Computed values

compound, space group, functional, enthalpy of formation [eV/atom]
Ta4CdC3, "P63/mmc, hexagonal", PET-OMAD-S (machine-learned potential), -0.56